Computed values

Within r2SCAN+rVV10, the reaction C=C + HBr → C(Br)-CH of one molecule with one C=C bond in hydrogenated amorphous carbon (a-C:H) with 36% H (modelled as C96H54) (at one 1.34 Å bond picked as typical, with the attacked C bonded to 1 H and 2 C, and the double bond's other C to 3 C at angles of 113° and 127° to the bond, with the molecule beside it, before it reacts) (remark: the glass is a bond-switching model) is found to have a Bader charge of the attacked C of 0.05 e, a Bader charge of the double bond's other C of -0.19 e, a Bader charge of the molecule's Br of -0.16 e and a Bader charge of the transferred H of 0.15 e.